Calculated properties

gadolinium antimonide in Fm-3m by r2SCAN+rVV10 → avg. Bader charge (Gd) 1.61 e, avg. Bader charge (Sb) -1.61 e
Ac₂Pa₂O₇ in Fd-3m by r2SCAN with spin–orbit coupling → r2SCAN Eg w/ SOC 0.24 eV
V₂Pd₃Pt₄ in C2/m by r2SCAN → average volume per atom 14.6 A^3/atom
Cd₂PdO₄ in Pbam by r2SCAN → enthalpy of formation -0.98 eV/atom